DFT results

PBEsol predicts that MoCrSi4 (C2/m) has a lattice constant a of 8.273 Å, a lattice constant b of 3.132 Å, a lattice constant c of 6.242 Å, a density of 5.769 g/cm³, a mean distance to the nearest neighbour of 2.519 Å and a mean distance from Mo to its 10 nearest neighbours of 2.575 Å. PBE predicts that a (111)-oriented surface of L12 Fe3Ge (4.2 Å slab) has a work function of 4.7 eV.